Computed values

With ωB97X-D3(BJ), we obtain for the gas-phase oxidative addition Ni(CO)3 + SiH2Cl2 → Ni(SiH2Cl)Cl(CO)3 (remark: a species has a lower, rearranged form; the path may end in a higher isomer of the product) a Hirshfeld charge at the Ni center of the product of -0.04 e.
Calculations on the gas-phase oxidative addition Ni(CO)3 + CH4 → NiH(CH3)(CO)3 with ωB97X-D3(BJ) (remark: a species has a lower, rearranged form; the path may end in a higher isomer of the product) yield a Hirshfeld charge at the Ni center of the product of -0.01 e.
With ωB97X-D3(BJ), we obtain for the homogeneous gas reaction in which Ni(PF3)3 oxidatively adds SiH4 to afford NiH(SiH3)(PF3)3 (remark: a species has a lower, rearranged form; a species is a high-lying triplet, not what would really form) a Hirshfeld charge at the Ni center of the product of -0.13 e.